DFT results

| Crystal | Space group | Case | Functional | Remark | Result |
|---|---|---|---|---|---|
| Se-site Hf in free-standing 2H-MoSe₂ single layer | - | - | HSE06 hybrid DFT | not checked against measurements | formation energy of the neutral defect with hcp Hf and solid Se as references 2.52 eV |
| alpha-Al₂O₃ | R3̄c | complex formed by C incorporated on the Al sublattice and Ge incorporated on the Al sublattice (C_Al–Ge_Al), charge +1, spin 1/2, about C3 symmetry, nucleus: O with 4 Al at 1.84 to 1.97 Å, 2.57 Å from the atom with the most spin, mean of 3 alike | r²SCAN on HSE06 geometries | - | nuclear quadrupole coupling constant of ¹⁷O 2.41 MHz; site spin magnetisation (Voronoi-cell integration) 0.018 electrons |
| the reaction Ir(C2H4)2(acac)* → Ir(C2H4)(acac)* + C2H4* on Ir(211) precovered with 4.4 Al per nm² | - | 1.82 nm² cell, acac: acetylacetonate | harmonic transition-state theory on RPBE//rev-vdW-DF2 | an adsorbed state may be short-lived; DFT didn't follow the whole path; may be too fast, as any rise to the separated fragments isn't counted | log10(k1/s⁻¹), forward step, T = 200 °C 7.3; log10(k1/s⁻¹), forward step, T = 300 °C 8.5; log10(k1/s⁻¹), forward step, T = 400 °C 9.4 |
| bimolecular gas-phase exchange HfH₂F₂ + AlH₃ → HfH₃F + AlH₂F | - | - | collision-limit rate theory on PBE0-D3(BJ)//ωB97X-D3(BJ) | not checked against measurements; no saddle was found, and the real rate may be far lower; the pair may be trapped as a complex | base-10 logarithm of an upper limit to the limiting high-pressure rate constant k∞ in cm³ molecule⁻¹ s⁻¹ at 100 °C -17.0; base-10 logarithm of an upper limit to the limiting high-pressure rate constant k∞ in cm³ molecule⁻¹ s⁻¹ at 200 °C -15.3; base-10 logarithm of an upper limit to the limiting high-pressure rate constant k∞ in cm³ molecule⁻¹ s⁻¹ at 300 °C -14.2; base-10 logarithm of an upper limit to the limiting high-pressure rate constant k∞ in cm³ molecule⁻¹ s⁻¹ at 400 °C -13.4 |
| zincite (ZnO) | - | Cr incorporated on the Zn sublattice (Cr_Zn), charge +1, spin 3/2, about Cs symmetry, nucleus: Zn with 4 O at 1.95 to 2.05 Å, 3.21 Å from the atom with the most spin | DD-PBE0 on HSE06 geometries | - | zinc-67 nuclear quadrupole coupling constant (NQCC) 15.8 MHz; site spin magnetisation (Voronoi-cell integration) 0.002 electrons |
| amorphous Ga-Zn mixed oxide with a molar Ga-to-Zn ratio of 1:2 | - | Zn atom (bonded to 4 O; 3.62 Å from the defect) at interstitial H (charge -1; as H on metal; nearest metals Zn at 1.6 Å, Ga at 2.9 Å, Zn at 3.0 Å, Zn at 3.2 Å and Ga at 3.4 Å) | HSE06 on r²SCAN geometries | such values missed their lab check; a learned potential made the glass; usually not the lowest form at this charge | ⁶⁷Zn C_Q 49.3 MHz |
| monoclinic ZrO2 | P21/c | F on O's site next to Ga on Zr's site, charge +1, spin 1/2, on the O site with 3 Zr at a mean 2.09 Å, about C1 symmetry, nucleus: Ga with 5 O at 1.90 to 2.12 Å, part of the defect, 2.12 Å from the atom with the most spin | r²SCAN on HSE06 geometries | a lower, rearranged state exists; the sign means little, as η is near 1 | e²qQ/h for ⁶⁹Ga 20.8 MHz |
| monoclinic HfO₂ | - | complex formed by Sr incorporated on the Hf sublattice and Zr incorporated on the Hf sublattice (Sr_Hf–Zr_Hf), charge -1, spin 1/2, about C1 symmetry, nucleus: Hf with 7 O at 2.04 to 2.21 Å, 3.09 Å from the atom with the most spin | PBEsol on HSE06 geometries | - | site spin magnetisation (Voronoi-cell integration) -0.003 electrons |
| short-circuited TiN(111)/wz-Al₀.₈₆B₀.₁₄N(0001)/TiN(111) heterostructure with each electrode terminated by its Ti plane | - | 8 cation planes, ordered alloy with zigzag chains of the minority cation, rock-salt TiN strained to the film, single domain, planes counted from the interface the polarization points away from | r²SCAN+rVV10 | not checked against measurements; an interface reacted | layer-projected DOS at the Fermi energy, cation layer 1 0.017 per eV per cation; layer-projected DOS at the Fermi energy, cation layer 2 0.0015 per eV per cation; layer-projected DOS at the Fermi energy, cation layer 3 0.00014 per eV per cation; layer-projected DOS at the Fermi energy, cation layer 4 2.3e-05 per eV per cation; layer-projected DOS at the Fermi energy, cation layer 5 3.9e-05 per eV per cation; layer-projected DOS at the Fermi energy, cation layer 6 0.00049 per eV per cation |
| the gas-phase dissociative ionization e⁻ + MgCp(CF3) → MgCp⁺ + CF3 + 2 e⁻ | - | - | r²SCAN-D4//ωB97X-D3(BJ) | not checked against measurements | thermochemical threshold Eth(0 K) 9.31 eV |
| rock salt MgO | - | Fe diffusing interstitially, path: the lowest for long-range travel, charge +2 | HSE06 hybrid DFT | not checked against measurements | migration energy 0.26 eV |
| a-InGaZnO (In:Ga:Zn = 1:2:1) | - | O atom (neighbours Ga at 1.80 Å (which has 4 O), Zn at 1.96 Å (4 O), In at 2.13 Å (5 O); 3.04 Å from the defect) at interstitial H (charge -1; as H on metal; nearest metals In at 1.7 Å, Ga at 2.5 Å, Ga at 3.1 Å, Ga at 3.1 Å and In at 3.2 Å) | HSE06 on r²SCAN geometries | such values missed their lab check; a learned potential made the glass; usually not the lowest form at this charge | ¹⁷O quadrupole coupling constant (C_Q) -4.22 MHz; EFG tensor asymmetry 0.73 |